{"compound": "Yb2Eu2Bi2O", "space_group": "#139", "system": "+4.5% equibiaxial strain in (001)", "method": "DFT-PBEsol", "out-of-plane strain normal to (001) [%]": -1.987}
{"compound": "Ta2NbB6", "space_group": "R-3m", "method": "PBEsol+DMFT", "largest persistent d-electron local moment in the paramagnet [μB]": 0.100, "max. d-shell μ_inst [μB]": 1.678, "quasiparticle mass enhancement": 1.025}
{"compound": "IrNi3Co6Al2", "space_group": "P3m1", "method": "PBEsol+SOC", "DOS near EF (about ±0.4 eV) [states/eV per atom]": 1.262, "maximum local spin moment [μB]": 1.635, "maximum on-site orbital magnetic moment (absolute value) [μB]": 0.099}
{"compound": "Y6As2Sb3Bi", "space_group": "C2/m", "method": "DFT-r2SCAN", "enthalpy of formation [eV atom⁻¹]": -1.5}
{"compound": "Pb2Nd2ZnW2O12", "space_group": "#148", "method": "DFT-PBEsol", "maximum local spin moment [μB]": 2.821}
{"compound": "Fe7Co2Al3", "space_group": "#71", "system": "ordered, space group Immm, 33% unlike pairs", "method": "DFT-r2SCAN", "DOS near EF (about ±0.4 eV) [states/eV per atom]": 0.637, "spin polarization P close to the Fermi level [%]": -42.26, "maximum local spin moment [μB]": 2.702}
{"compound": "AgGaTe2 (silver gallium telluride)", "space_group": "#160", "method": "mBEEF", "calculated bandgap [eV]": 0.0, "observed": "AgGaTe2 (chalcopyrite, I-42d): band gap 1.32 eV (300 K)"}
{"compound": "Cs2MgGeS4", "space_group": "I-42m", "method": "DFT-PBEsol", "remark": "doubtful", "effective mass of electrons [m_0]": 0.38}
{"compound": "ZrNb2VN4", "space_group": "#10", "system": "antiferromagnetic order between adjacent (010) planes", "method": "DFT-PBEsol", "remark": "doubtful: differences from other cells or methods may come from unequal k-meshes, smearings or other settings", "energy relative to the solution obtained from ferromagnetic initial spins [meV per V atom]": -8.34}
{"compound": "Ba3Zn2Pb2Ge2", "space_group": "#8", "system": "at the lattice parameters of Ba3Zn2Sn2Pb2", "method": "BEEF-vdW", "calculated bandgap [eV]": 0.0}
{"compound": "Zr2PdNiSi4", "space_group": "#6", "method": "DFT-PBEsol", "DOS near EF (about ±0.2 eV) [states/eV per atom]": 0.543}
{"compound": "1T-niobium ditelluride", "system": "uniaxial strain ε = -1.6% along [11-20]", "method": "HSE06+D3(BJ)", "DOS near EF (about ±0.2 eV) [states/eV per atom]": 0.488, "average Fermi velocity [10⁵ m/s]": 5.905, "E_strain [meV per atom]": 2.339, "axial stress under uniaxial loading (tensile positive) [GPa]": -1.936}
{"compound": "SnFe3", "space_group": "#221", "method": "OFR2", "enthalpy of formation [eV atom⁻¹]": 0.1}
{"compound": "pseudobrookite-type magnesium dititanate", "method": "GFN1-xTB (tight binding)", "remark": "doubtful", "effective mass of electrons [m_0]": 2.26}
{"compound": "C22H15F2O6P", "space_group": "#1", "method": "HSE06+D3(BJ)", "remark": "doubtful", "hole conductivity effective mass (directional harmonic mean) [m_0]": 2.412}
{"compound": "MgHg7S4Se4", "space_group": "P3m1", "system": "+2.4% biaxial strain in the (11-20) plane, other dimensions held", "method": "N12", "calculated bandgap [eV]": 0.0}
{"compound": "La2Ni3ZnSb4", "space_group": "P-4m2", "system": "+1% uniaxial strain along [110]", "method": "DFT-PBEsol", "⟨ε⊥⟩ [%]": -0.361}
{"compound": "Be2CuAlTe4", "space_group": "#121", "method": "SevenNet-l3i5 (machine-learned potential)", "mean atomic volume [Å³ per atom]": 26}
{"compound": "C3H20N4S10", "space_group": "#42", "method": "HSE06+D3(BJ)", "mean atomic volume [Å³ per atom]": 14}
{"compound": "YHfTaO6", "space_group": "#163", "method": "DFT-PBEsol", "compression modulus [GPa]": 161}
{"compound": "Au (gold)", "space_group": "#166", "method": "AM05", "DOS near EF (about ±0.2 eV) [states/eV per atom]": 0.286, "average Fermi velocity [10⁵ m/s]": 13.10}
{"compound": "ordered Nb3Mo0.25W0.75", "space_group": "#139", "method": "DFT-r2SCAN", "unit cell dimension a [Å]": 9.230, "lattice constant c [Å]": 6.506, "theoretical density [g/cm3]": 10.56, "avg. NN distance rNN [Å]": 2.819, "shortest Mo nearest-neighbour distance [Å]": 2.819, "longest center-to-vertex distance in the Mo coordination polyhedron [Å]": 2.819}
{"compound": "Ta3Ru2CN4", "space_group": "#156", "method": "DFT-r2SCAN", "mean atomic volume [Å³ per atom]": 11}
{"compound": "ScBiS2", "space_group": "#15", "method": "DFT-r2SCAN", "enthalpy of formation [eV atom⁻¹]": -1.4}